Relaxed structures from a DFT study of an adatom of In on free-standing monolayer 1T-HfSe2

They can include metastable forms and reference structures, such as a clean host or a free molecule. Learned potentials proposed many of the starting structures, and made any amorphous part.

A slab (Hf36InSe72, net moment 1 μB), relaxed in rev-vdW-DF2:
109
Lattice="22.4991 0 0 -11.2495 19.4848 0 0 0 19" pbc="T T F"
Se 1.887 1.09 6.883
Se 5.634 1.09 6.907
Se 9.376 1.088 6.911
Se 13.116 1.09 6.908
Se 16.864 1.09 6.881
Se 20.625 1.082 6.885
Se 0.014 4.335 6.883
Se 3.777 4.345 6.895
Se 7.506 4.336 6.918
Se 11.246 4.336 6.918
Se 14.972 4.346 6.896
Se 18.738 4.335 6.88
Se -1.874 7.578 6.896
Se 1.887 7.58 6.907
Se 5.634 7.578 6.918
Se 9.376 7.577 6.929
Se 13.117 7.578 6.918
Se 16.863 7.58 6.907
Se -3.751 10.825 6.903
Se 0.002 10.825 6.903
Se 3.756 10.821 6.911
Se 7.504 10.818 6.919
Se 11.247 10.817 6.92
Se 14.994 10.821 6.91
Se 9.376 14.04 6.898
Se -5.624 14.07 6.904
Se -1.874 14.072 6.907
Se 1.876 14.07 6.904
Se 5.629 14.06 6.908
Se 13.122 14.06 6.909
Se -7.498 17.318 6.897
Se -3.748 17.32 6.903
Se -0.001 17.32 6.904
Se 3.749 17.318 6.896
Se 7.503 17.305 6.882
Se 11.249 17.305 6.882
Hf -1.874 3.276 8.412
Hf 1.934 3.28 8.432
Hf 16.818 3.28 8.43
Hf 9.376 16.17 8.433
Hf -11.224 19.47 8.413
Hf 7.476 19.47 8.412
Hf 5.651 3.247 8.497
Hf 9.376 3.249 8.496
Hf 13.102 3.247 8.498
Hf -3.756 6.51 8.468
Hf 0.008 6.511 8.468
Hf 3.763 6.516 8.497
Hf 7.505 6.497 8.506
Hf 11.246 6.497 8.507
Hf 14.988 6.516 8.498
Hf -5.622 9.749 8.48
Hf -1.874 9.746 8.476
Hf 1.875 9.75 8.48
Hf 5.628 9.741 8.497
Hf 9.376 9.736 8.507
Hf 13.124 9.741 8.496
Hf -7.492 12.987 8.481
Hf -3.747 12.991 8.482
Hf -0.002 12.991 8.482
Hf 3.744 12.987 8.48
Hf 7.488 12.969 8.5
Hf 11.263 12.968 8.5
Hf -9.363 16.223 8.47
Hf -5.62 16.234 8.477
Hf -1.874 16.234 8.482
Hf 1.872 16.234 8.476
Hf 5.615 16.223 8.469
Hf -7.481 19.482 8.469
Hf -3.743 19.479 8.481
Hf -0.004 19.479 8.481
Hf 3.734 19.482 8.469
Se 0.008 2.169 10.024
Se 3.742 2.167 10.046
Se 15.011 2.167 10.046
Se 18.741 2.17 10.021
Se -1.874 5.399 10.03
Se 1.873 5.403 10.046
Se 16.879 5.402 10.046
Se 7.508 15.162 10.047
Se 11.244 15.162 10.047
Se -9.385 18.409 10.032
Se 5.638 18.409 10.031
Se 9.375 18.392 10.023
Se 7.501 2.157 10.072
Se 11.25 2.157 10.072
Se 5.623 5.41 10.069
Se 9.375 5.408 10.081
Se 13.128 5.411 10.07
Se -3.747 8.654 10.056
Se -0.001 8.654 10.055
Se 3.744 8.664 10.072
Se 7.497 8.661 10.081
Se 11.254 8.661 10.082
Se 15.007 8.664 10.072
Se -5.621 11.908 10.058
Se -1.874 11.905 10.058
Se 1.874 11.908 10.058
Se 5.618 11.91 10.073
Se 9.376 11.909 10.072
Se 13.133 11.91 10.073
Se -7.502 15.159 10.057
Se -3.751 15.155 10.059
Se 0.003 15.155 10.059
Se 3.754 15.159 10.056
Se -5.629 18.403 10.056
Se -1.874 18.399 10.059
Se 1.882 18.403 10.056
In 20.625 1.082 12.12

A slab (Hf64InSe128, net moment 1 μB), relaxed in r2SCAN+rVV10:
193
Lattice="30.0381 0 0 -15.019 26.0137 0 0 0 19" pbc="T T F"
Se 1.892 1.093 6.928
Se 24.394 1.093 6.927
Se 28.16 1.083 6.925
Se 0.015 4.342 6.929
Se 3.78 4.349 6.943
Se 22.504 4.35 6.944
Se 26.269 4.341 6.924
Se -1.878 7.59 6.945
Se 13.143 20.565 6.944
Se -11.261 23.844 6.948
Se 7.507 23.844 6.945
Se 11.266 23.83 6.929
Se 15.018 23.83 6.925
Se 5.643 1.09 6.957
Se 9.391 1.087 6.967
Se 13.142 1.087 6.971
Se 16.893 1.087 6.965
Se 20.642 1.09 6.955
Se 7.517 4.34 6.969
Se 11.267 4.337 6.973
Se 15.017 4.338 6.974
Se 18.767 4.34 6.965
Se 1.888 7.592 6.955
Se 5.641 7.59 6.968
Se 9.39 7.588 6.977
Se 13.142 7.588 6.977
Se 16.894 7.588 6.977
Se 20.644 7.59 6.966
Se 24.395 7.592 6.954
Se -3.757 10.841 6.955
Se 0.001 10.841 6.954
Se 3.76 10.841 6.964
Se 7.514 10.839 6.971
Se 11.266 10.838 6.977
Se 15.019 10.838 6.976
Se 18.77 10.839 6.972
Se 22.523 10.84 6.962
Se -5.635 14.09 6.962
Se -1.878 14.091 6.96
Se 1.879 14.091 6.962
Se 5.635 14.089 6.969
Se 9.389 14.087 6.973
Se 13.142 14.087 6.977
Se 16.896 14.087 6.972
Se 20.648 14.089 6.969
Se -7.511 17.341 6.963
Se -3.756 17.342 6.96
Se 0 17.343 6.961
Se 3.756 17.341 6.961
Se 7.511 17.338 6.965
Se 11.266 17.334 6.966
Se 15.018 17.334 6.967
Se 18.773 17.337 6.963
Se -9.386 20.591 6.957
Se -5.632 20.594 6.963
Se -1.878 20.595 6.962
Se 1.877 20.594 6.961
Se 5.631 20.592 6.957
Se 9.388 20.583 6.956
Se 16.896 20.582 6.956
Se -7.507 23.846 6.957
Se -3.754 23.848 6.965
Se -0.001 23.848 6.963
Se 3.752 23.847 6.958
Hf -1.877 3.282 8.433
Hf -14.991 25.998 8.434
Hf 11.24 25.999 8.436
Hf 11.268 -0.002 8.526
Hf 15.017 -0.001 8.525
Hf 22.511 -0.002 8.499
Hf 1.935 3.283 8.464
Hf 5.66 3.252 8.526
Hf 9.398 3.252 8.53
Hf 13.143 3.252 8.533
Hf 16.888 3.254 8.528
Hf 20.626 3.252 8.523
Hf 24.351 3.283 8.463
Hf -3.763 6.519 8.498
Hf 0.006 6.521 8.497
Hf 3.769 6.525 8.525
Hf 7.518 6.507 8.533
Hf 11.268 6.505 8.535
Hf 15.018 6.505 8.535
Hf 18.766 6.508 8.532
Hf 22.515 6.525 8.523
Hf -5.634 9.765 8.513
Hf -1.879 9.762 8.509
Hf 1.879 9.765 8.513
Hf 5.639 9.762 8.527
Hf 9.391 9.756 8.535
Hf 13.143 9.755 8.536
Hf 16.895 9.756 8.535
Hf 20.646 9.762 8.526
Hf -7.51 13.009 8.523
Hf -3.756 13.011 8.517
Hf -0.001 13.011 8.516
Hf 3.755 13.01 8.523
Hf 7.511 13.007 8.531
Hf 11.266 13.003 8.535
Hf 15.02 13.003 8.535
Hf 18.774 13.006 8.531
Hf 9.385 16.25 8.527
Hf 13.143 16.249 8.533
Hf 16.901 16.249 8.527
Hf -9.384 16.256 8.524
Hf -5.632 16.258 8.52
Hf -1.878 16.26 8.518
Hf 1.876 16.259 8.519
Hf 5.63 16.257 8.522
Hf -11.255 19.504 8.515
Hf -7.505 19.507 8.519
Hf -3.754 19.509 8.519
Hf -0.002 19.51 8.518
Hf 3.75 19.509 8.518
Hf 7.502 19.504 8.514
Hf 11.253 19.488 8.523
Hf 15.032 19.486 8.524
Hf -13.13 22.747 8.499
Hf 9.376 22.748 8.5
Hf 13.143 22.697 8.463
Hf -9.38 22.757 8.512
Hf -5.628 22.759 8.52
Hf -1.877 22.761 8.521
Hf 1.873 22.76 8.519
Hf 5.626 22.759 8.51
Hf -11.244 26.01 8.5
Hf -7.499 26.009 8.517
Hf 3.746 26.011 8.515
Se 0.005 2.17 10.032
Se 26.281 2.171 10.031
Se -1.877 5.401 10.04
Se -13.156 24.939 10.042
Se 9.404 24.94 10.042
Se 13.144 24.924 10.031
Se 3.746 2.17 10.056
Se 7.51 2.163 10.085
Se 11.265 2.164 10.088
Se 15.021 2.165 10.089
Se 18.775 2.163 10.081
Se 22.539 2.171 10.057
Se 1.875 5.41 10.055
Se 5.632 5.419 10.08
Se 9.388 5.417 10.091
Se 13.143 5.418 10.092
Se 16.897 5.417 10.091
Se 20.653 5.418 10.078
Se 24.409 5.41 10.055
Se -3.753 8.663 10.068
Se -0.002 8.664 10.066
Se 3.75 8.673 10.082
Se 7.508 8.673 10.089
Se 11.265 8.671 10.094
Se 15.02 8.671 10.094
Se 18.776 8.673 10.091
Se 22.533 8.673 10.08
Se -5.629 11.921 10.076
Se -1.877 11.919 10.072
Se 1.875 11.921 10.075
Se 5.629 11.924 10.085
Se 9.386 11.924 10.091
Se 13.143 11.923 10.094
Se 16.899 11.924 10.091
Se 20.655 11.924 10.087
Se -7.507 15.175 10.082
Se -3.754 15.173 10.077
Se -0.001 15.174 10.077
Se 3.753 15.176 10.08
Se 7.508 15.177 10.087
Se 11.263 15.175 10.09
Se 15.022 15.175 10.091
Se 18.777 15.176 10.087
Se -9.386 18.429 10.077
Se -5.632 18.427 10.078
Se -1.877 18.426 10.076
Se 1.878 18.427 10.077
Se 5.633 18.429 10.076
Se 9.384 18.429 10.081
Se 13.142 18.428 10.079
Se 16.901 18.429 10.082
Se -11.269 21.683 10.071
Se -7.512 21.679 10.075
Se -3.755 21.677 10.08
Se 0.001 21.677 10.078
Se 3.759 21.68 10.075
Se 7.515 21.683 10.068
Se 11.273 21.685 10.057
Se 15.013 21.684 10.055
Se -9.394 24.931 10.07
Se -5.634 24.928 10.079
Se -1.877 24.927 10.083
Se 1.881 24.928 10.078
Se 5.64 24.932 10.068
In 28.167 1.083 12.076
